First-principles data

## tetragonal TaVSi₂As₂ (space group P4mm, No. 99)
PET-OMAD-S (machine-learned potential) results
G_Hill: 106.8 GPa
E_VRH: 260.9 GPa
single-crystal elastic constant C11: 258.3 GPa
single-crystal elastic constant C12: 113.6 GPa
single-crystal elastic constant C13: 88.18 GPa
single-crystal elastic constant C33: 310.6 GPa

## rhombohedral Cu₂TeBr₆ (space group R3̄, No. 148)
rev-vdW-DF2 results
remark: without LO-TO splitting
ω_max(Γ): 197 cm^-1

## hexagonal La₆CuAuAl₆Si₄ (space group P6̄2m, No. 189), biaxially strained by +3% in the (0001) plane
r2SCAN meta-GGA results
cell volume per atom: 23.2 Å3/atom

## trigonal magnesium lanthanum arsenide Mg₂LaAs₂ (space group P3̄m1, No. 164), biaxially strained by +3% in the (0001) plane
LDA (VWN) results
near-Fermi-level density of states (DOS, window half-width ≈ 0.2 eV): 0.461 states/eV per atom